## orthorhombic Ca2CdP2 [Cmc21], T = 300 K
DFT (r2SCAN) results
upper cut-off frequency enclosing 50% of the integrated spectral thermal conductivity κ(ω): 42 cm-1
upper cut-off frequency enclosing 90% of the integrated spectral thermal conductivity κ(ω): 156 cm-1

## monoclinic La3SbO3 [C2/m], T = 300 K
DFT (r2SCAN) results
upper cut-off frequency enclosing 50% of the integrated spectral thermal conductivity κ(ω): 46 cm-1
upper cut-off frequency enclosing 90% of the integrated spectral thermal conductivity κ(ω): 120 cm-1

## D019 Mn3Ga [P63/mmc], T = 600 K
DFT (r2SCAN) results
upper cut-off frequency enclosing 50% of the integrated spectral thermal conductivity κ(ω): 129 cm-1
upper cut-off frequency enclosing 90% of the integrated spectral thermal conductivity κ(ω): 190 cm-1

## Ba2HBr2F [P-4m2], at 300 K
r2SCAN+rVV10 results
upper cut-off frequency enclosing 50% of the integrated spectral thermal conductivity κ(ω): 57 cm-1
upper cut-off frequency enclosing 90% of the integrated spectral thermal conductivity κ(ω): 98 cm-1

## trigonal Eu2H3Br [P-3m1], T = 300 K
DFT (r2SCAN) results
upper cut-off frequency enclosing 50% of the integrated spectral thermal conductivity κ(ω): 61 cm-1
upper cut-off frequency enclosing 90% of the integrated spectral thermal conductivity κ(ω): 101 cm-1

## tetragonal AuAl5Te8 [P-42m], T = 300 K
r2SCAN+rVV10 results
upper cut-off frequency enclosing 50% of the integrated spectral thermal conductivity κ(ω): 51 cm-1
upper cut-off frequency enclosing 90% of the integrated spectral thermal conductivity κ(ω): 137 cm-1

## orthorhombic CdPt3O6 [Cmmm], T = 300 K
DFT (r2SCAN) results
upper cut-off frequency enclosing 50% of the integrated spectral thermal conductivity κ(ω): 64 cm-1
upper cut-off frequency enclosing 90% of the integrated spectral thermal conductivity κ(ω): 180 cm-1

## orthorhombic BiAlO3 [Pmc21], T = 300 K
DFT (r2SCAN) results
upper cut-off frequency enclosing 50% of the integrated spectral thermal conductivity κ(ω): 54 cm-1
upper cut-off frequency enclosing 90% of the integrated spectral thermal conductivity κ(ω): 323 cm-1

## monoclinic Ca2RhNbO6 [P21/c], T = 600 K
DFT (r2SCAN) results
upper cut-off frequency enclosing 50% of the integrated spectral thermal conductivity κ(ω): 81 cm-1
upper cut-off frequency enclosing 90% of the integrated spectral thermal conductivity κ(ω): 264 cm-1

## triclinic SrMgV(PO4)2 [P-1], T = 600 K
r2SCAN+U results
upper cut-off frequency enclosing 50% of the integrated spectral thermal conductivity κ(ω): 63 cm-1
upper cut-off frequency enclosing 90% of the integrated spectral thermal conductivity κ(ω): 279 cm-1

## beta-Y2NCl3, T = 300 K
DFT (r2SCAN) results
upper cut-off frequency enclosing 50% of the integrated spectral thermal conductivity κ(ω): 53 cm-1
upper cut-off frequency enclosing 90% of the integrated spectral thermal conductivity κ(ω): 155 cm-1

## monoclinic nickel phosphorus triselenide [C2/m], T = 300 K
r2SCAN+rVV10 results
upper cut-off frequency enclosing 50% of the integrated spectral thermal conductivity κ(ω): 48 cm-1
upper cut-off frequency enclosing 90% of the integrated spectral thermal conductivity κ(ω): 98 cm-1

## BaAl(BO3)F2 [P-62c], at 300 K
DFT (r2SCAN) results
upper cut-off frequency enclosing 50% of the integrated spectral thermal conductivity κ(ω): 67 cm-1
upper cut-off frequency enclosing 90% of the integrated spectral thermal conductivity κ(ω): 363 cm-1

## monoclinic AlNbO4 [C2/m], at 600 K
DFT (r2SCAN) results
upper cut-off frequency enclosing 50% of the integrated spectral thermal conductivity κ(ω): 86 cm-1
upper cut-off frequency enclosing 90% of the integrated spectral thermal conductivity κ(ω): 306 cm-1

## tetragonal Cu2BeSnTe4 [I-4], T = 300 K
r2SCAN+rVV10 results
upper cut-off frequency enclosing 50% of the integrated spectral thermal conductivity κ(ω): 35 cm-1
upper cut-off frequency enclosing 90% of the integrated spectral thermal conductivity κ(ω): 72 cm-1

## rhombohedral strontium nitride [R-3], T = 300 K
DFT (r2SCAN) results
upper cut-off frequency enclosing 50% of the integrated spectral thermal conductivity κ(ω): 48 cm-1
upper cut-off frequency enclosing 90% of the integrated spectral thermal conductivity κ(ω): 111 cm-1

## trigonal MnGeTeO6 [P312], T = 300 K
r2SCAN+U results
upper cut-off frequency enclosing 50% of the integrated spectral thermal conductivity κ(ω): 89 cm-1
upper cut-off frequency enclosing 90% of the integrated spectral thermal conductivity κ(ω): 224 cm-1

## tetragonal Mn2Ga5 [P4/mbm], T = 300 K
DFT (r2SCAN) results
upper cut-off frequency enclosing 50% of the integrated spectral thermal conductivity κ(ω): 101 cm-1
upper cut-off frequency enclosing 90% of the integrated spectral thermal conductivity κ(ω): 171 cm-1

## WMoSe3S [P-6m2], at 300 K
r2SCAN+rVV10 results
upper cut-off frequency enclosing 50% of the integrated spectral thermal conductivity κ(ω): 74 cm-1
upper cut-off frequency enclosing 90% of the integrated spectral thermal conductivity κ(ω): 127 cm-1

## SrCa2O3 [P-3m1], at 600 K
DFT (r2SCAN) results
upper cut-off frequency enclosing 50% of the integrated spectral thermal conductivity κ(ω): 87 cm-1
upper cut-off frequency enclosing 90% of the integrated spectral thermal conductivity κ(ω): 249 cm-1

## orthorhombic SrCu2O3 [Cmmm], T = 300 K
DFT (r2SCAN) results
upper cut-off frequency enclosing 50% of the integrated spectral thermal conductivity κ(ω): 75 cm-1
upper cut-off frequency enclosing 90% of the integrated spectral thermal conductivity κ(ω): 244 cm-1

## cubic cobalt sulfarsenide [P213], T = 600 K
DFT (r2SCAN) results
upper cut-off frequency enclosing 50% of the integrated spectral thermal conductivity κ(ω): 106 cm-1
upper cut-off frequency enclosing 90% of the integrated spectral thermal conductivity κ(ω): 181 cm-1

## tetragonal Al2SbTe4 [P4/nnc], T = 300 K
r2SCAN+rVV10 results
upper cut-off frequency enclosing 50% of the integrated spectral thermal conductivity κ(ω): 23 cm-1
upper cut-off frequency enclosing 90% of the integrated spectral thermal conductivity κ(ω): 98 cm-1

## tetragonal lithium tetraborate [I41cd], T = 600 K
DFT (r2SCAN) results
upper cut-off frequency enclosing 50% of the integrated spectral thermal conductivity κ(ω): 67 cm-1
upper cut-off frequency enclosing 90% of the integrated spectral thermal conductivity κ(ω): 633 cm-1